We ran optB88-vdW//r2SCAN+rVV10 on the reaction Ru(tmm)(CO)3 → C7H5O3Ru* + H* (by C-H scission; Ru(tmm)(CO)3 = tricarbonyl(trimethylenemethane)ruthenium) at a full inhibitor layer of ethanol (bound by EtOH → C2H5O* + ½ H2; 5.7 per nm²) on bare Ru(0001) (1.57 nm² cell) (remark: not checked against measurements; the inhibitors move aside, over an unknown barrier) and found that its reaction energy (from the separated reactants to the adsorbed products) is 0.33 eV.